Simulation summary

## one Na adatom on unsupported graphene with one missing C atom, under 4% biaxial tension, at its final position after adsorption
r2SCAN+rVV10 results
remark: the spin state depends on the k-mesh
Hirshfeld moment of Na: 0.02 μB
net spin moment: 1 μB